DFT results

According to TASK on r2SCAN geometries, P-4m2 GaAlAs2 with 6.8×10²⁰ Zn atoms/cm³ occupying 6.25% of the Al positions (ordered alloy phase, periodic dopants in the neutral charge state, undoped r2SCAN lattice vectors, spin-orbit effects omitted) (remark: the same calculation in HSE06 missed its lab check) has a c-axis optical mass m*_opt (undoped host, rigid bands, same hole concentration) of 0.475 m0 and a Drude optical mass transverse to c for the rigid valence bands of the undoped host with the same number of holes of 0.480 m0.